[DFT-PBEsol] magnesium cyanamide (MgCN2) (R-3m, #166), substitutional arsenic impurity at the nitrogen site, 1 of 32 replaced: substitution energy = 4.38 eV